{"compound": "reaction [TeO(OH)5]⁻ + C3H4O4 ⇌ [Te(C3H2O4)(OH)5]⁻ + H2O in aqueous solution", "system": "ligand, in any protonation state: malonate", "method": "ωB97M-V/C-PCM//B3LYP-D4 with no outer waters", "remark": "not checked against measurements, and ωB97M-V/SMD's mean absolute error on binding constants is 8.1 log units", "log10(K_eq) at T = 25 °C": 3.0}
{"compound": "Pt", "space_group": "Fm-3m", "system": "free-standing 2.94 nm thick (111) film, 13 atomic layers", "method": "PBEsol", "relaxed interlayer spacing d_1,2 (layers numbered from the top) [Å]": 2.279, "relaxed interlayer spacing d_2,3 (layers numbered from the top) [Å]": 2.252, "relaxed interlayer spacing d_3,4 (layers numbered from the top) [Å]": 2.254}
{"compound": "isolated neutral Ga–Sr diatomic system", "system": "lowest of the calculated electronic states", "method": "scalar-relativistic r2SCAN", "energy of the next electron configuration found above the lowest at 0.7 Å separation [eV]": 0.52, "energy of the next electron configuration found above the lowest at 0.8 Å separation [eV]": 0.10, "energy of the next electron configuration found above the lowest at 0.9 Å separation [eV]": 0.22, "energy of the next electron configuration found above the lowest at 1 Å separation [eV]": 0.50, "energy of the next electron configuration found above the lowest at 1.1 Å separation [eV]": 0.67, "energy of the next electron configuration found above the lowest at 1.2 Å separation [eV]": 0.72}
{"compound": "clean Si(100)-p(2×2) surface with asymmetric dimers", "system": "C atom (in CHO2; bonded to H and 2 O) of reacted HCOOH (split into CHO2 (on Si) and H (on Si)), areal coverage of 0.85 per square nanometer", "method": "r2SCAN ΔSCF on r2SCAN+rVV10 geometries", "remark": "other products may be lower; less sure, as electrons probably drifted into a level that the hole pulls down", "binding energy E_b of the carbon 1s level with respect to the vacuum level of the surface without adsorbates (calibrated to one measured line) [eV]": 293.01}
{"compound": "a-Si3N4 with 4.3 NH2/nm² and 4.3 NH/nm²", "system": "reaction [CH3O3S]* + Hf(NMe2)4 → NMe2* + [CH3O3S]Hf(NMe2)3 (Hf(NMe2)4 = tetrakis(dimethylamido)hafnium) at a full inhibitor layer of methanesulfonic acid (bound by MeSO3H + NH2* → CH3SO3* + NH3; 3.4 per nm²), less one molecule per cell,, 1.16 nm² of surface per supercell", "method": "r2SCAN+rVV10", "remark": "not checked against measurements; its edge-sharing tetrahedra may be unusually reactive; one patch of a glass that a learned potential made; the slab has a lower form", "reaction energy from the separated reactants to the adsorbed products [eV]": -1.56}
{"compound": "4H-SiC", "system": "As at the Si position paired with an O interstitial defect, 4H polytype, charge +1, on the Si site with 4 C at 1.88 to 1.89 Å and the C site with 4 Si at 1.88 to 1.90 Å, atom: O with 1 C at 1.38 Å and 2 Si at 1.60 to 2.05 Å, part of the defect", "method": "PBEsol ΔSCF on r2SCAN geometries", "remark": "such values missed their lab check", "O 1s BE shift referenced to the oxygen-on-carbon defect with charge +2 [eV]": -1.44}
{"compound": "F⁻ + RuCl2⁺ ion-pair channel of gas-phase RuFCl2 under electron impact", "method": "B2GP-PLYP-D3(BJ)//ωB97X-D3(BJ)", "remark": "not checked against measurements; an electronic state is unsure", "thermochemical reaction threshold ΔE(0 K) [eV]": 9.53}
{"compound": "amorphous form of In2O3", "system": "O atom (bonded to 3 In; 2.97 Å from the defect) at an O vacancy (charge +2; the missing O was bonded to 4 In; nearest metals In at 2.5 Å, In at 2.6 Å, In at 2.6 Å, In at 2.8 Å and In at 3.3 Å)", "method": "r2SCAN", "remark": "not checked against measurements; a learned potential made the glass; without the cell's charged background, about 0.2 eV higher per unit of positive charge; with the core hole its sign may differ", "initial-state O 1s binding energy relative to the average for oxygen in the defect-free film [eV]": -0.27, "initial-state O 1s core-level shift (CLS) from the same atom's binding energy in the pristine structure [eV]": 0.13}
{"compound": "[AlF2(OH)(H2O)3] species in an aqueous medium", "system": "octahedral coordination, spin singlet", "method": "B3LYP-D4/C-PCM with no outer waters", "Al–F bond distance [Å]": 1.767, "bond length R(Al–OH) [Å]": 1.802, "shortest Al–OH2 bond length [Å]": 2.016, "longest Al–water bond distance [Å]": 2.050}
{"compound": "a free-standing (011) film of 3 cation layers cut from non-polar orthorhombic (Pbcn) Hf0.5Zr0.5O2", "system": "indexed on a 4.9 × 5.7 × 5.2 Å cell, Hf and Zr in alternate planes, bare", "method": "r2SCAN+rVV10", "remark": "not checked against measurements; it may have no barrier to the lower form; only metastable; the k-mesh can miss a band edge", "electron affinity E_ea of the termination with the higher vacuum energy, using the bulk conduction band edge [eV]": 1.94, "bulk-referenced electron affinity (lower-vacuum-level side) [eV]": 1.50}
{"compound": "gaseous HfCl3(NHtBu)", "system": "name: (tert-butylamido)trichlorohafnium", "method": "r2SCAN-D4//ωB97X-D3(BJ)", "remark": "not checked against measurements", "ionization energy without geometry relaxation [eV]": 8.98, "IP_ad [eV]": 8.55, "electron affinity (vertical) [eV]": 0.21, "EA_adiab [eV]": 0.59, "VDE (anion) [eV]": 1.75}
{"compound": "gas-phase reaction PMe2(SiMe3) → PMe2 + SiMe3", "method": "PBE0-D3(BJ)", "length of the P-Si bond to the dissociating ligand before dissociation [Å]": 2.259, "total Mayer-Wiberg bond order to the leaving ligand": 0.93, "reciprocal of the compliance constant of the bond that breaks [N/m]": 184, "Bader charge of the leaving ligand in the reactant [e]": 0.59, "vertical electronic dissociation energy (unrelaxed fragments) [kJ/mol]": 300}
{"compound": "(010) surface of NiSi (indexed in Pnma with b as the shortest axis), initially clean, following adsorption of 3.5 chlorine atoms per nm²", "system": "removal of one surface atom as NiCl2(g), periodic surface cell, 1.13 nm² in area", "method": "RPBE//r2SCAN+rVV10", "remark": "not checked against measurements; an upper bound; the starting surface has a lower form", "E_rem, lowest value among the sites found, any ligands sourced from the surface [eV]": 3.76}
{"compound": "interstitial O2 in amorphous InGaZnO_x (In:Ga:Zn = 1:4:1)", "system": "cavity-adjacent position occupied in the 0 charge state by spin-triplet O2, both O atoms uncoordinated by metal, ε_F at the CBM, chemical potential taken from O2 gas", "method": "r2SCAN", "remark": "a learned potential made the glass; not checked against measurements, and a related check on crystals missed; without dispersion; one site in one model", "defect formation energy E^f[X^q] for q = 0 [eV]": 0.24, "defect formation energy E^f[X^q] for q = -1 [eV]": 0.37, "defect formation energy E^f[X^q] for q = -2 [eV]": -0.32}
{"compound": "an isolated pair of neutral Ar and Mo atoms", "system": "lowest electronic state found, relative to the separate atoms", "method": "scalar-relativistic PBE0", "remark": "not checked against measurements", "potential energy of interaction with the atoms 1.2 Å apart [eV]": 55.63, "potential energy of interaction with the atoms 1.3 Å apart [eV]": 37.76, "potential energy of interaction with the atoms 1.4 Å apart [eV]": 25.81, "potential energy of interaction with the atoms 1.5 Å apart [eV]": 17.72, "potential energy of interaction with the atoms 1.6 Å apart [eV]": 12.21, "potential energy of interaction with the atoms 1.8 Å apart [eV]": 5.965}
{"compound": "Sc-doped, O-deficient tetragonal ZrO2 (P42/nmc) with Sc on 6.25% of cation sites and compensating vacancies on 1.56% of O sites", "system": "ε_xx = ε_yy = -3% referred to the polar phase's (111) plane, this phase's own lowest-energy orientation, one SQS realization, Zr30Sc2O63", "method": "PBEsol", "remark": "not checked against measurements; the tetragonal cell is distorted, and is tetragonal only on average", "⟨ε_∞⟩": 5.33}
{"compound": "bare ruthenium(0001)", "system": "reaction Hf(NMe2)4 → Hf(NMe2)3* + NMe2* (Hf(NMe2)4 = tetrakis(dimethylamido)hafnium) at a full inhibitor layer of diethyl sulfide (bound by Et2S → C2H5S* + C2H5*; 2.5 per nm²), 1.57 nm² of surface per supercell", "method": "rev-vdW-DF2//r2SCAN+rVV10", "remark": "not checked against measurements; a product has no bond to the surface, and might desorb; includes a rearrangement of the surface; the inhibitors move aside, over an unknown barrier", "reaction energy from the separated reactants to the adsorbed products [eV]": 0.18}
{"compound": "surface-bound CH3CH(CH3)NH2 on aluminum-terminated θ-CuAl2(001)", "method": "detailed balance with unit sticking on r2SCAN+rVV10//rev-vdW-DF2", "remark": "the same calculation in rev-vdW-DF2 missed its lab check on binding energies", "log10 of the thermal desorption rate constant k_des in s⁻¹ at 200 °C": 4.4, "log10 of the thermal desorption rate constant k_des in s⁻¹ at 300 °C": 6.5, "log10 of the thermal desorption rate constant k_des in s⁻¹ at 400 °C": 8.0}
{"compound": "TiAl3", "space_group": "I4/mmm, #139", "system": "Co at the Ti position", "method": "r2SCAN", "QTAIM atomic charge q(Co) [e]": -0.98, "Co site moment, m(Co) [μ_B]": 1.27, "defect relaxation volume [Å3]": -7.2, "d_min(Co-Al) [Å]": 2.63}
{"compound": "ring opening of adsorbed cyclo[CCCH2CHCCCHCH2] to CCHCH2CCCH2CHC* on Rh(211)", "method": "optB88-vdW//rev-vdW-DF2", "remark": "not checked against measurements", "reaction energy at infinite separation of the adsorbed species [eV]": -0.29}
{"compound": "β-Ga2O3", "space_group": "C2/m", "system": "W on Ga's site, on the Ga site with 6 O neighbours at a mean 2.00 Å, net spin 2 μB at charge +1 and 3 μB at charge 0", "method": "DD-r2SCAN", "remark": "the host also self-traps holes; such values missed their lab check", "vertical emission energy for radiative capture of a hole by the defect in charge state 0 [eV]": 3.55}
{"compound": "indium gallium oxide (amorphous, 1 In per 1 Ga)", "system": "In atom (bonded to 6 O; 3.61 Å from the defect) at interstitial H (charge -1; as H on metal; nearest metals In at 1.9 Å, In at 2.3 Å, In at 2.7 Å, In at 3.2 Å and Ga at 3.4 Å)", "method": "r2SCAN", "remark": "not checked against measurements; a learned potential made the glass; usually not the lowest form at this charge; without the cell's charged background, about 0.2 eV higher per unit of positive charge; with the core hole its sign may differ", "initial-state In 1s binding energy relative to the average for indium in the defect-free film [eV]": 0.03, "initial-state In 1s core-level shift (CLS) from the same atom's binding energy in the pristine structure [eV]": -0.15}
{"compound": "aqueous cleavage of the Si-N bond of Si(NH2)3-NH2 (a cluster model of silicon nitride) by HO2⁻ (keeping its O-O bond)", "system": "3 extra explicit H2O, [etchant] = 1 M, associative pathway", "method": "ωB97M-V/SMD//B3LYP-D4", "remark": "this method missed its lab check", "ΔE_el(separated reactants → reactant complex) [kJ/mol]": -40.5, "ΔE_elec of TS1 (Si-O formation) vs. separated reactants [kJ/mol]": -13.6, "ΔE_elec of the first intermediate (adduct) vs. separated reactants [kJ/mol]": -38.5, "electronic energy ΔE of the second TS (transfer of H) measured from the separated reactants [kJ/mol]": -22.2, "INT2 (adduct) electronic energy relative to infinitely separated reactants [kJ/mol]": -51.6, "electronic energy of INT3 (adduct) relative to the separated reactants [kJ/mol]": -52.6}
{"compound": "isolated neutral V–Rb diatomic system", "system": "lowest electronic state found, unrestricted calculation", "method": "scalar-relativistic r2SCAN", "expectation value of S² at a separation of 0.6 Å": 2.02, "expectation value of S² at a separation of 0.7 Å": 0.00, "expectation value of S² at a separation of 0.8 Å": 0.00, "expectation value of S² at a separation of 0.9 Å": 2.01, "expectation value of S² at a separation of 1 Å": 6.01, "expectation value of S² at a separation of 1.1 Å": 6.01}
{"compound": "amorphous Al2O3 with 7.2 OH groups/nm²", "system": "C atom (in C2H5Zn; bonded to 2 H, C and Zn) of reacted ZnEt2 (split into C2H5Zn (on O) and C2H5 (on Al)), areal coverage of 0.45 per square nanometer", "method": "r2SCAN on r2SCAN+rVV10 geometries", "remark": "one small patch, and a learned potential made the glass; the surface is metastable, as it has a lower form; other products may be lower", "Bader atomic charge q(C) in the electronic ground state [e]": -0.27, "Bader charge on C in the core-hole state, including the charge of the hole [e]": -1.13, "adsorbate Bader electron gain in the core-hole state (overstates charge transfer)": 0.17}
{"compound": "isolated neutral O–Pb diatomic system", "system": "lowest electronic state found, unrestricted calculation", "method": "scalar-relativistic r2SCAN", "N↑ − N↓ at 0.2 Å separation": 2, "N↑ − N↓ at 0.25 Å separation": 2, "N↑ − N↓ at 0.3 Å separation": 2, "N↑ − N↓ at 0.35 Å separation": 2, "N↑ − N↓ at 0.4 Å separation": 2, "N↑ − N↓ at 0.45 Å separation": 2}
{"compound": "Cu substituting for Al at the Σ3 (112)[1-10] symmetric tilt grain boundary in RhAl with the CsCl structure", "system": "areal solute density 1/0.87 nm⁻²", "method": "r2SCAN", "remark": "not checked against measurements", "ΔW_sep per solute atom (Rice-Wang), solute at the most stable site of either fracture surface, negative for embrittlement [eV]": 0.51, "Δ(2γ_int), solute at its most stable site on either fracture surface [J m-2]": 0.09, "segregation energy at the free surface for the solute in its preferred site on either fracture surface, zero at a substitutional site in bulk RhAl (negative = segregates) [eV]": 0.43}
{"compound": "YAl3N4", "space_group": "Cm, #8", "system": "Mg at the Y position, ordered alloy", "method": "DD-RSH-CAM", "nearest-neighbor Mg-N distance (charge state +1) [Å]": 1.96, "displacement of Mg from the lattice site in charge state +1 [Å]": 0.43, "nearest-neighbor Mg-N distance (charge state 0) [Å]": 2.02, "displacement of Mg from the lattice site in charge state 0 [Å]": 0.18, "nearest-neighbor Mg-N distance (charge state -1) [Å]": 2.00, "displacement of Mg from the lattice site in charge state -1 [Å]": 0.03}
{"compound": "scission of chemisorbed RuH2(PF3)3 into adsorbed RuH2(PF3)2 and adsorbed PF3 on CsCl-type RuSi(110) with Ru/Si termination", "method": "rev-vdW-DF2", "remark": "this method missed its lab check", "activation barrier relative to the adsorbed reactant [eV]": 0.68}
{"compound": "AlN", "space_group": "P63mc, #186", "system": "recoiling N atom, wurtzite phase, PKA bonded to 4 Al, 192 atoms, T = 0 K, launched ~3° off [000-1] and 3° off the vector to a bonded neighbor, aimed to miss the Al atom 1.9 Å ahead by 0.1 Å", "method": "r2SCAN molecular dynamics", "peak kinetic energy of any non-PKA atom (35.7 eV recoil) [eV]": 23.9, "peak kinetic energy of any non-PKA atom (42.8 eV recoil) [eV]": 29.6, "peak kinetic energy of any non-PKA atom (51.4 eV recoil) [eV]": 36.4, "peak kinetic energy of any non-PKA atom (61.6 eV recoil) [eV]": 44.6, "peak kinetic energy of any non-PKA atom (74 eV recoil) [eV]": 54.7, "peak kinetic energy of any non-PKA atom (88.7 eV recoil) [eV]": 66.8}
{"compound": "amorphous TiO2", "system": "one Ar atom, at one cell's bottleneck, in a ring of 5 Ti and 5 O atoms, centred 1.62 Å from the nearest atom of the undisturbed glass, closest contact Ar to O 2.44 Å, at the transition state", "method": "r2SCAN+rVV10", "remark": "a learned potential made the glass; bonds of the glass change", "guest harm. vib. freq. (highest, glass fixed) [cm-1]": 320, "2nd highest harmonic normal-mode frequency of the gas species with the glass network fixed [cm-1]": 240}
{"compound": "elementary step CHOH* + * → HCO* + H* on Cu(111)", "method": "RPBE//rev-vdW-DF2", "activation barrier relative to the adsorbed reactant [eV]": 0.67}